First-principles data

1. rhombohedral Zn2SiO4(21-31) surface (space group R-3, #148), outermost layer Zn, subsurface Zn and 3 O, from the bulk band edges: HSE06 CBM depth below vacuum 3.34 eV
2. trigonal Y2O2(CN2) (space group P-3m1, #164), neutral Vac_{Y} center, Y-rich: r2SCAN energy of formation with atoms fixed at their unrelaxed positions 15.58 eV
3. monoclinic VWP4 (vanadium tungsten phosphide) (space group Cm, #8), (001) slab, outermost layer P, subsurface V: r2SCAN electron work function 5.26 eV
4. monoclinic Cu2HfTe3 (copper hafnium telluride) (space group C2/m, #12), Cu_{i} center: r²SCAN with HSE06 band edges E(+/0) - E_VBM 0.49 eV, E_CBM - E(+/0) 0.06 eV